First-principles data

Formula, Space group, Case, Functional, Remark, Result
GaN, -, "Mn_Ga-S_N complex, global-minimum configuration found for each charge state", r2SCAN meta-GGA, not checked against measurements, "lowest eigenvalue of the elastic dipole tensor in charge state +1, with the Fermi level at the VBM (positive for lattice expansion) 13.6 eV; middle eigenvalue of the elastic dipole tensor, charge state +1, EF at the valence band maximum (positive for lattice expansion) 15.0 eV; P1 in the +1 charge state for EF = Ev (elastic dipole principal values ordered P1 ≥ P2 ≥ P3, positive for dilatation of the crystal) 21.3 eV"
α-In2Se3-prototype monolayer GaInS2Se (top to bottom S-In-Se-Ga-S), -, "relative to the polar form with its fourfold metal at the bottom, AbCaB form (both metals sixfold, middle anion centred), on the polar lattice", HSE06 on r2SCAN+rVV10 geometries, not checked against measurements, E − E_polar 424.62 meV per 5-atom cell
(101) surface of α-cristobalite SiO2 bearing 2.4 trimethylsiloxy and 2.4 OH groups per square nanometer, -, "Nb atom (bonded to 5 Cl, and to O of the surface) of intact adsorbed NbCl5, surface coverage 0.61 nm⁻²", HSE06 ΔSCF on r2SCAN+rVV10 geometries, "its lab check passed, but had no case like this; one of several forms of this termination; its calibration, in a metal, may not carry over; less sure, as electrons probably drifted into a level that the hole pulls down; less sure for a transition metal in a compound", binding energy Eb of the niobium 3d5/2 level with respect to the vacuum level of the surface without adsorbates (calibrated to one measured line) 213.10 eV
gas-phase silylation Co(tmeda)Cl2 + SiHCl3 → Co(SiCl3)(tmeda)Cl + HCl, -, tmeda: tetramethylethylenediamine, PW6B95-D3(BJ)//ωB97X-D3(BJ), not checked against measurements, ΔH of reaction at 298 K 96.6 kJ mol⁻¹
β-Si3N4(0001) with a NH2 coverage of 6.0 nm⁻² and a NH coverage of 6.0 nm⁻², -, "etch step (*N)2(*NH)SiF + HF(g) + H2O(g) → (*N)2SiF2···*NH2 + H2O(g) (HF adding across the Si-N back bond (to *NH), with H2O as the proton's relay), 1.50 nm² supercell", ωB97M-V//r2SCAN+rVV10 with a CCSD(T) cluster correction, not checked against measurements, "co-adsorption energy of both molecules before reaction (negative if bound) -1.20 eV; ΔEr from isolated reactants to desorbed products 0.28 eV; reaction energy from the separated reactants to the adsorbed products, before desorption -0.27 eV; ΔE_des of the gaseous product 0.55 eV"
a CuInP2S6-type monolayer of AgInP2Se6, -, "relaxed from a polar start, dipole pointing down", r2SCAN meta-GGA, not checked against measurements; it has no polar well, lattice constant 6.526 Å; thickness measured from the bottom atomic plane to the top atomic plane 3.53 Å; electrostatic potential step ΔV (upper minus lower vacuum) 0.001 V
Re, "P63/mmc, hexagonal", point defect Au_Re, r2SCAN meta-GGA, -, q_Bader(Au) -0.78 e; magnetic moment on the Au atom 0 Bohr magnetons; Ω_rel 1.3 Å^3; closest Au-Re contact 2.76 Å
non-crystalline In-Ga oxide of metal composition In:Ga = 1:5, -, "O atom (bonded to 2 In and 2 Ga at 1.93 to 2.40 Å), quenched structure 7, no defects", LAK on r2SCAN geometries, "such values missed their lab check; a learned potential made the glass; the sign means little, as η is near 1", ¹⁷O quadrupolar coupling constant C_Q -2.56 MHz
NiSi, "Pnma, orthorhombic", Cl on Si's site near Si on Ni's site, r2SCAN + defect scattering theory, not checked against measurements; another form has nearly the same energy, "direction-averaged residual resistivity per atomic percent in the dilute limit 40.9 μΩ cm per at.%; residual resistivity increase per at.% of defects along [100], dilute limit 36.3 μΩ cm per at.%; b-axis residual resistivity per atomic percent in the dilute limit 35.6 μΩ cm per at.%; c-axis residual resistivity per atomic percent in the dilute limit 50.8 μΩ cm per at.%"
bilayer of GaSe-type GaInS2 (S-In-Ga-S from the bottom) on HfSe2 in AbC AccA stacking, -, "stacking notation starts at the bottom, capitals mark anions, common in-plane lattice imposed on the layers", DFT-LDA, not checked against measurements, van der Waals gap (distance between facing atomic planes) 2.884 Å; potential step ΔV (upper minus lower vacuum) 370.7 mV; wavenumber of the rigid-layer shear mode 15.5 cm^-1; interlayer breathing mode frequency in the rigid-layer approximation 30.8 cm^-1
SiMe3Cl adsorbed on amorphous Ta2O5 with 4.7 OH per nm², -, "coverage 0.79 per nm², reacted: split into SiC3H9 (on O) and Cl (unbound), 1 Si-Cl bond opened", ωB97M-V//r2SCAN+rVV10, "not checked against measurements; one small patch, and a learned potential made the glass; the surface is metastable, as it has a lower form; other products may be lower", reactive adsorption energy E_ads vs. gas-phase adsorbate (more negative = stronger binding) -1.43 eV
adsorbate-free Ir(111), -, "band of the up-and-down vibration of H bonded to three Ir (one mode per cell) at the reacting site before the step NMe2* + H* → HNMe2 (earlier: HNMe2 dissociates at a bond to H), 1.0 nm² surface cell", GGA-PBEsol, not checked against measurements, infrared band strength per cell for out-of-plane polarisation 0.1 km/mol